Simulation summary

With r2SCAN meta-GGA, we obtain for Co2Ag2Cu3 intermetallic [R3m] (at 3 GPa) a net magnetic moment μ of 0.53 μ_B/atom.